DFT results

r2SCAN meta-GGA gives the Tc_Ti defect in tetragonal SrTiO3 in I4/mcm (charge state +3) (remark: such values missed their lab check, which had only other elements) a mean initial-state Sr 3d binding energy shift of 2 atoms at 3.4 Å from the defect centre, relative to the pristine crystal of 0.04 eV, a mean initial-state Sr 3d binding energy shift of 6 atoms at 3.5 Å from the defect centre, relative to the pristine crystal of 0.02 eV, a Ti 2p XPS binding energy shift from the pristine host (initial-state approximation, one atom 4.0 Å away from the defect center) of -0.02 eV and a Ti 2p XPS binding energy shift from the pristine host (initial-state approximation, one atom 5.5 Å away from the defect center) of 0.08 eV.